Computed values

We ran DFT (r2SCAN) on an O atom (bonded to 2 Ga and 1 Zn; 4.00 Å from the defect) at an O vacancy with one H 2.1 Å away (charge -1; as H on metal; the missing O was bonded to 1 Ga and 2 Zn; the metals nearest to the vacant site are Zn at 1.4 Å, Ga at 1.6 Å, Zn at 2.8 Å, Zn at 3.4 Å and Zn at 3.6 Å) in InGaZnO4 with an amorphous structure (remark: such values missed their lab check; a learned potential made the glass; metals trap two of the electrons, and in HSE06 such forms are almost never as stable as charge +1; the sign means little, as η is near 1) and found that its electric quadrupole coupling constant C_Q of the O-17 nucleus is -4.50 MHz and its asymmetry parameter η of the electric field gradient tensor is 0.93.
We ran r2SCAN+rVV10 on the reaction Pt(MeCp)Me3 → Pt(MeCp)Me2* + Me* (dissociative adsorption) on clean (0001) surface of Ru (A = 1.01 nm² per surface cell) and found that its ΔZPE‡ (transition state minus adsorbed state) is -0.11 eV and its zero-point vibrational contribution to ΔE_ads in the pre-reaction state is 0.00 eV.
We ran RPBE//rev-vdW-DF2 on the formation of Al(CH3CH(CH2)CH3)(Cp)* and CH3CH(CH2)CH3* from Al(CH3CH(CH2)CH3)2(Cp)* on RuAl(110) terminated by both Al and Ru atoms (remark: this method puts whole depositions too far uphill; an adsorbate's ring lies on the surface, and has nearly left its metal) and found that its ΔE of reaction with adsorbates at infinite separation is -0.41 eV.
When a Zr atom (in C6H16N2Zr; bonded to 2 N, and to 3 O of the surface) of the adsorbed product of the step O-H* + O-Zr(NEtMe)3* → (O)2Zr(NEtMe)2* + HNEtMe (earlier: Zr(NEtMe)4 binds at O-H and loses NEtMe as HNEtMe) on hydroxylated hexagonal La2O3(0001) (10.0 OH/nm²) (areal coverage of 0.83 per square nanometer) is calculated with r2SCAN+rVV10 (remark: one of several forms of this termination; the surface is metastable, as it has a lower form; the product may have lower forms), the shortest Zr-N bond distance is 2.12 angstrom, the longest Zr–N bond length is 2.21 angstrom, the shortest adsorbate–surface Zr–O distance is 1.94 angstrom, the largest Zr(adsorbate)–O(surface) bond distance is 2.26 angstrom and the vertical distance above the highest heavy atom of the adsorbate-free surface is 1.0 angstrom.
When the (N_{O} + V_{Ga}) complex in β-gallium(III) oxide (C2/m, monoclinic) (mean bond lengths 1.84 Å to the 4 O neighbours of the Ga site and 1.91 Å to the 3 Ga neighbours of the O site, net magnetization 1 μB at charge +3 and 0 μB at charge +2, metastable configuration of charge +2) is calculated with DD-r2SCAN (remark: one charge is never the lowest (negative U); the same atoms are lower as another defect; it has rearranged away from the named sites; such values missed their lab check), the relaxation energy in charge state +3, from the equilibrium geometry of charge state +2 is 1.98 eV, the SHR in charge state +3, from the geometry of charge state +2 is 45, the effective phonon energy at charge +3, +3/+2 configuration coordinate is 41 meV, the relaxation energy in charge state +2, from the equilibrium geometry of charge state +3 is 2.14 eV, the SHR in charge state +2, from the geometry of charge state +3 is 42 and the effective phonon energy at charge +2, +3/+2 configuration coordinate is 48 meV.
When the layered Ruddlesden-Popper perovskite Ca4Zr3O10 ((001) film at +2% biaxial strain, space group Pc, the ideal Ruddlesden-Popper cell's axes a ≤ b, single domain at 0 K and fixed strain) is calculated with DFT-PBEsol (remark: not checked against measurements; the Ruddlesden-Popper cell can't hold tilts that may lower it; the cell is polar, so this may be a frozen ferroelectric's response), the mean zero-frequency dielectric permittivity ε(0) is 30.9, the static εr perpendicular to the film surface is 23.3, the a-axis static dielectric constant is 34.7, the static dielectric constant along b is 34.7 and the static permittivity parallel to the c axis is 23.3.
We ran rev-vdW-DF2 on substitutional Rh at the Ti site 4.6 Å below the Si/Ti-terminated C54-TiSi2(131) surface (shortest axis a, longest axis c) and found that its signed vertical distance of Rh above the clean slab's top atoms is -4.61 angstrom, its off-site displacement of Rh is 0.02 angstrom, its distance between Rh and the closest Si atom is 2.53 angstrom, its Bader charge of the rhodium atom is -0.76 e and its maximum atomic displacement d_max in the host is 0.21 angstrom.
When an In atom (bonded to 5 O; to 6 O without the defect; 2.49 Å from the defect) at an O vacancy (charge 0; the missing O was bonded to 3 In and 1 Zn; nearest metals In at 2.0 Å, In at 2.2 Å, In at 2.5 Å, Zn at 3.3 Å and In at 3.5 Å) in amorphous In-Zn-O with In:Zn = 5:1 is calculated with DFT (r2SCAN) (remark: not checked against measurements; a learned potential made the glass; it may ionize in a larger cell; with the core hole its sign may differ), the initial-state chemical shift of the In 1s binding energy from its mean in the defect-free film is 0.37 eV and the initial-state ΔBE(In 1s) vs. the same atom without the defect is 0.22 eV.
We ran r2SCAN on r2SCAN+rVV10 geometries on a C atom (in C2H5OSi; bonded to 3 H and C) of the adsorbed product of the step O-H* + (O)2Si(OEt)2* → (O)3Si(OEt)* + EtOH (earlier: Si(OEt)4 binds at O-H and loses OEt as EtOH, then the grafted group loses OEt as EtOH to another O-H) on a-SiO2 (4.1 OH/nm²) (areal coverage of 0.69 per square nanometer) (remark: one small patch, and a learned potential made the glass; the surface is metastable, as it has a lower form; the product may have lower forms) and found that its net Bader charge of the carbon atom in the ground state is -0.01 e, its Bader charge on core-ionised C, counting the hole's positive charge is -1.08 e and its screening electrons gained by the adsorbate with the core hole (Bader count, which overstates charge transfer) is 0.07.
We ran DFT (r2SCAN) on Be on Al's site next to interstitial H in wurtzite AlN (P63mc) (charge 0) (remark: such values missed their lab check) and found that its initial-state N 1s core-level binding energy shift relative to the pristine crystal, averaged over 3 atoms at 1.9 Å from the defect center (lower value of 2 inequivalent site types at that distance) is -0.17 eV, its N 1s BE shift vs. defect-free bulk in the initial-state approximation (single atom 1.9 Å from the defect centre, higher-valued of 2 environments at this distance) is 0.63 eV, its N 1s initial-state CLS (binding-energy scale, perfect-crystal reference) of one atom at a distance of 3.3 Å from the defect centre is 0.14 eV and its N 1s core-electron binding energy shift ΔCEBE referenced to defect-free bulk (initial-state model, mean of 2 atoms at a distance of 3.7 Å from the defect centre) is -0.08 eV.
When H3O⁺-mediated Ga–P bond hydrolysis in Ga(OH)2(H2O)–PH2 (GaP cluster model) in aqueous solution (1 explicit waters beyond the reactants, c(etchant) = 1 mol/L, hydrolysis) is calculated with ωB97M-V/SMD//B3LYP-D4 (remark: this method missed its lab check; includes the metal's uptake of water; the metal may hold too few waters; with so few waters the separated reactants lie too high, so the etchant seems too reactive), the electronic energy change from the isolated reactants to the product complex is -71.8 kJ/mol.
We ran DFT (r2SCAN) on interstitial-type O defect near the boundary of non-crystalline HfO2 on non-crystalline In3GaZn2O8 (a-In3GaZn2O8, 0.5 Å from interface 2, neighbours 1 Hf + 1 O + 2 Zn at q = 0, 2 Hf + 1 Zn at q = -2) (remark: one site in one model; includes a wider rearrangement of the stack; the defect moves or rebonds away from this site; the same calculation in HSE06 missed its lab check) and found that its defect effective U parameter centered on charge state -1 is -2.26 eV.